According to r²SCAN + Landauer transport, the asymmetric [111] tilt grain boundary in fcc Rh with misorientation angle 19.1° and boundary planes (-1 5 -4)/(-1 2 -1) (remark: this method missed its lab check; a form of nearly equal energy has another resistance) has an area-specific resistance of 0.380 fΩ m², an electron reflection coefficient R (mean) of 46.7 % and a Landauer–Büttiker conductance per unit area of 1.229 ×10¹⁵ S/m².

At the r²SCAN + Landauer transport level, the Σ25 (710)[001] symmetric tilt grain boundary in fcc Cu (remark: this method missed its lab check; a lower structure may exist) shows an area-specific resistance of 0.0834 fΩ m², an electron reflection coefficient R (mean) of 8.55 % and a Landauer–Büttiker conductance per unit area of 1.026 ×10¹⁵ S/m².